Calculated properties

Ba2O6SnZr (Fm-3m, #225) by r2SCAN -> magnetic moment 0.0 μB per atom
ordered RbI1.5Br0.5 (Cmcm, #63) by r2SCAN+rVV10 -> magnetic moment 0.0 μB per atom
NaRhSn2 (Cmcm, #63) by r2SCAN -> magnetic moment 0.0 μB per atom
AgCdPS4 (I-4) by r2SCAN+rVV10 -> magnetic moment 0.0 μB per atom
stillwellite-type BO5PSr by r2SCAN+rVV10 -> magnetic moment 0.0 μB per atom
Cl6Hg2Sn (P1, #1) by r2SCAN+rVV10 -> magnetic moment 0.0 μB per atom
InNa2Pt (F-43m, #216) by r2SCAN -> magnetic moment 0.0 μB per atom
Cs2NaBiCl6 (Fm-3m) by r2SCAN -> magnetic moment 0.0 μB per atom
B3BeLaO7 (Pc, #7) by PBEsol -> magnetic moment 0.0 μB per atom
Hg3Sb2F12 (C2) by r2SCAN+D4 -> magnetic moment 0.0 μB per atom
LuTe5 (P4/nmm, #129) by r2SCAN+rVV10 -> magnetic moment 0.0 μB per atom
Zn2BeH2F4 (C2) by HSE06+D3 -> magnetic moment 0.0 μB per atom
Ca2LaN4Nb (Cm, #8) by r2SCAN -> magnetic moment 0.0 μB per atom
GeMg2Rh4Tl (P4/mmm, #123) by r2SCAN -> magnetic moment 0.0 μB per atom
VCrH4 (P4/mmm) by r2SCAN -> magnetic moment 0.0 μB per atom
Zr2N2Se (P-3m1) by r2SCAN -> magnetic moment 0.0 μB per atom
Na2Se3 (Cmc2_1, #36) by r2SCAN+rVV10 -> magnetic moment 0.0 μB per atom
AsNaSnTe (P3m1, #156) by r2SCAN -> magnetic moment 0.0 μB per atom
C4HgN4S4Zn (I-4, #82) by r2SCAN -> magnetic moment 0.0 μB per atom
GaMoO4 (C2/m) by r2SCAN+D4 -> magnetic moment 0.0 μB per atom
KNi3Sb3Ti2 (P3m1, #156) by r2SCAN -> magnetic moment 0.0 μB per atom
CdLa2Rh2 (P4/mbm, #127) by r2SCAN+rVV10 -> magnetic moment 0.0 μB per atom
Cd2Hg2Na11 (Cmm2, #35) by r2SCAN -> magnetic moment 0.0 μB per atom
BaNbO6Ta (P3c1, #158) by r2SCAN -> magnetic moment 0.0 μB per atom